First-principles data

Formula, Space group, Theory, Remark, Result
ZrMn2FePt4, P4/mmm, r²SCAN, -, maximum local magnetic moment 4.08 Bohr magnetons; saturation magnetisation μ_0M_s 0.30 T; magnitude of the spin polarisation P at the Fermi energy 18 %; magnetic energy difference ΔE = E_other − E_FM (lowest-energy other order) -80.2 meV per magnetic atom
Ti6PdSb, P63/mmc, r²SCAN, -, maximum local magnetic moment 0.91 Bohr magnetons; saturation magnetisation μ_0M_s 0.09 T; magnitude of the spin polarisation P at the Fermi energy 19 %; magnetic energy difference ΔE = E_other − E_FM (lowest-energy other order) -33.3 meV per magnetic atom
tetragonal NbMnH, #129, r²SCAN, -, maximum local magnetic moment 3.73 Bohr magnetons; saturation magnetisation μ_0M_s 0.00 T; magnitude of the spin polarisation P at the Fermi energy 0.0 %; magnetic energy difference ΔE = E_other − E_FM (lowest-energy other order) -56 meV per magnetic atom
hexagonal Mn2WO6, #182, r²SCAN+rVV10, -, maximum local magnetic moment 4.19 Bohr magnetons; saturation magnetisation μ_0M_s 0.24 T; magnetic energy difference ΔE = E_other − E_FM (lowest-energy other order) -40 meV per magnetic atom
triclinic CsVSe2, #2, r²SCAN+rVV10, -, maximum local magnetic moment 1.49 Bohr magnetons; saturation magnetisation μ_0M_s 0.00 T; magnetic energy difference ΔE = E_other − E_FM (lowest-energy other order) -34 meV per magnetic atom
monoclinic NiCo3FeSe5, #5, r²SCAN, the magnetic order is undecided, maximum local magnetic moment 3.37 Bohr magnetons; saturation magnetisation μ_0M_s 0.00 T; magnitude of the spin polarisation P at the Fermi energy 0.0 %; magnetic energy difference ΔE = E_other − E_FM (lowest-energy other order) -98.6 meV per magnetic atom
monoclinic TiBO3, #15, r²SCANh, -, maximum local magnetic moment 0.74 Bohr magnetons; saturation magnetisation μ_0M_s 0.25 T; magnetic energy difference ΔE = E_other − E_FM (lowest-energy other order) 0.0 meV per magnetic atom
orthorhombic NaMn3O6, #63, r²SCAN, the magnetic order is undecided, maximum local magnetic moment 3.18 Bohr magnetons; saturation magnetisation μ_0M_s 0.00 T; magnetic energy difference ΔE = E_other − E_FM (lowest-energy other order) -25 meV per magnetic atom
RbRuO3, Fd-3m, r²SCAN, -, maximum local magnetic moment 1.35 Bohr magnetons; saturation magnetisation μ_0M_s 0.00 T; magnetic energy difference ΔE = E_other − E_FM (lowest-energy other order) -114 meV per magnetic atom
triclinic LiNi2F5, #2, GGA-PBE, -, maximum local magnetic moment 1.64 Bohr magnetons; saturation magnetisation μ_0M_s 0.26 T; magnetic energy difference ΔE = E_other − E_FM (lowest-energy other order) -28 meV per magnetic atom
monoclinic RbNaFe2O4, #4, GGA-PBE, -, maximum local magnetic moment 3.22 Bohr magnetons; saturation magnetisation μ_0M_s 0.00 T; magnetic energy difference ΔE = E_other − E_FM (lowest-energy other order) -644 meV per magnetic atom
MgFeF5, C2/c, r²SCAN+U, -, maximum local magnetic moment 4.07 Bohr magnetons; saturation magnetisation μ_0M_s 0.00 T; magnetic energy difference ΔE = E_other − E_FM (lowest-energy other order) -22 meV per magnetic atom
tetragonal KBaCo2O4, #82, r²SCAN+U, -, maximum local magnetic moment 2.78 Bohr magnetons; saturation magnetisation μ_0M_s 0.10 T
cubic VRu3C, #221, r²SCAN, -, maximum local magnetic moment 1.67 Bohr magnetons; saturation magnetisation μ_0M_s 0.15 T; magnitude of the spin polarisation P at the Fermi energy 69 %; magnetic energy difference ΔE = E_other − E_FM (lowest-energy other order) 17.2 meV per magnetic atom
hexagonal LaCo2Ni3, #191, GGA-PBE, -, maximum local magnetic moment 1.43 Bohr magnetons; saturation magnetisation μ_0M_s 0.51 T; magnitude of the spin polarisation P at the Fermi energy 79 %; magnetic energy difference ΔE = E_other − E_FM (lowest-energy other order) 43 meV per magnetic atom
orthorhombic BeMnO2, #33, r²SCAN+U, -, maximum local magnetic moment 4.00 Bohr magnetons; saturation magnetisation μ_0M_s 0.00 T; magnetic energy difference ΔE = E_other − E_FM (lowest-energy other order) -151 meV per magnetic atom
tetragonal Ba2Mn4GeP3, #99, r²SCAN, -, maximum local magnetic moment 3.71 Bohr magnetons; saturation magnetisation μ_0M_s 0.00 T; magnitude of the spin polarisation P at the Fermi energy 0.0 %; magnetic energy difference ΔE = E_other − E_FM (lowest-energy other order) -336 meV per magnetic atom
tetragonal Sr5MnO7, #123, r²SCAN, -, maximum local magnetic moment 2.38 Bohr magnetons; saturation magnetisation μ_0M_s 0.00 T; magnetic energy difference ΔE = E_other − E_FM (lowest-energy other order) -93 meV per magnetic atom
rhombohedral CaCoO2, #166, r²SCAN+U, -, maximum local magnetic moment 2.65 Bohr magnetons; saturation magnetisation μ_0M_s 0.00 T; magnetic energy difference ΔE = E_other − E_FM (lowest-energy other order) -1 meV per magnetic atom
tetragonal RbCrO2, #122, r²SCAN, -, maximum local magnetic moment 2.33 Bohr magnetons; saturation magnetisation μ_0M_s 0.53 T; magnetic energy difference ΔE = E_other − E_FM (lowest-energy other order) 46 meV per magnetic atom
trigonal Na3FeV2O8, #147, r²SCAN, -, maximum local magnetic moment 3.92 Bohr magnetons; saturation magnetisation μ_0M_s 0.00 T; magnetic energy difference ΔE = E_other − E_FM (lowest-energy other order) -5 meV per magnetic atom
monoclinic Y4Mn5Al3, #12, r²SCAN+rVV10, the magnetic order is undecided, maximum local magnetic moment 3.84 Bohr magnetons; saturation magnetisation μ_0M_s 0.00 T; magnitude of the spin polarisation P at the Fermi energy 0.0 %; magnetic energy difference ΔE = E_other − E_FM (lowest-energy other order) -102 meV per magnetic atom
monoclinic LiFeF4, #13, r²SCAN+U, -, maximum local magnetic moment 4.01 Bohr magnetons; saturation magnetisation μ_0M_s 0.00 T; magnetic energy difference ΔE = E_other − E_FM (lowest-energy other order) -8 meV per magnetic atom
trigonal KMn2Cl6, #162, GGA-PBE, -, maximum local magnetic moment 3.99 Bohr magnetons; saturation magnetisation μ_0M_s 0.42 T; magnitude of the spin polarisation P at the Fermi energy 100 %; magnetic energy difference ΔE = E_other − E_FM (lowest-energy other order) 0.0 meV per magnetic atom